First-principles data

Crystal & Space group & Case & Theory & Remark & Solution energy (Os-rich, K from bulk K) [eV] & Solution energy (Al-rich, K from bulk K) [eV] \\
\hline
cubic AlOs & Pm$\bar{3}$m & potassium replacing aluminum, Δμ$_{i}$ ≤ 0 and vacancy E$_{f}$ ≥ 0 as the only bounds on the rich limits, no limits from other compounds & RPBE on r²SCAN geometries & not checked against measurements & 7.85 & 8.57 \\